C₁₄H₄O₆ in P2₁/c, monoclinic | r2SCAN+rVV10 | average QTAIM charge of C: 0.46 e | average QTAIM charge of H: 0.15 e | average QTAIM charge of O: -1.17 e
MnPd5Cu4 in P4/mmm | r2SCAN | average QTAIM charge of Mn: 0.88 e | average QTAIM charge of Pd: -0.37 e | average QTAIM charge of Cu: 0.24 e
BiGaMg₁₄ in Amm2, orthorhombic | r2SCAN | average QTAIM charge of Ga: -1.75 e | average QTAIM charge of Bi: -2.19 e
Ga₃In₅Sr₂ in P4̄m2, tetragonal | r2SCAN | average QTAIM charge of Sr: 1.41 e | average QTAIM charge of In: -0.31 e | average QTAIM charge of Ga: -0.43 e
Nb7Te12 in C2/m | r2SCAN+rVV10 | average QTAIM charge of Nb: 1.15 e | average QTAIM charge of Te: -0.67 e
ScMgCoPt in F-43m | r2SCAN | average QTAIM charge of Sc: 1.58 e | average QTAIM charge of Mg: 1.58 e | average QTAIM charge of Co: -0.78 e | average QTAIM charge of Pt: -2.39 e
Sr2Au7Zn in P-4m2 | r2SCAN | average QTAIM charge of Sr: 1.48 e | average QTAIM charge of Au: -0.49 e | average QTAIM charge of Zn: 0.49 e
H₆Na₂O₁₀STe in Cc, monoclinic | r2SCAN | average QTAIM charge of Na: 0.90 e | average QTAIM charge of H: 0.65 e | average QTAIM charge of Te: 3.49 e | average QTAIM charge of S: 4.07 e | average QTAIM charge of O: -1.33 e
CrF₅V in C2/c, monoclinic | r2SCAN+U | average QTAIM charge of Cr: 1.67 e | average QTAIM charge of V: 2.13 e | average QTAIM charge of F: -0.76 e
TmSnGe in Cmcm | r2SCAN | average QTAIM charge of Tm: 1.52 e | average QTAIM charge of Sn: -0.50 e | average QTAIM charge of Ge: -1.03 e
Cu₅Sr₂Zn₄ in Fmmm, orthorhombic | r2SCAN | average QTAIM charge of Sr: 1.36 e | average QTAIM charge of Cu: -0.39 e | average QTAIM charge of Zn: -0.19 e
Sr2YPd4Sn3 in P-4m2 | r2SCAN | average QTAIM charge of Sr: 1.40 e | average QTAIM charge of Y: 1.58 e | average QTAIM charge of Pd: -1.04 e | average QTAIM charge of Sn: -0.08 e